First-principles data

ordered MnAs0.5P0.5 (space group P21/c, no. 14) (superlattice with a 2 + 2 repeat) was studied in PET-OMat-S (machine-learned potential), where its bulk modulus K equals 156 GPa. 1T-Se2Ti was studied in PBE+D3(BJ), where its N(E) within ~0.4 eV of E_F equals 0.328 states/eV per atom.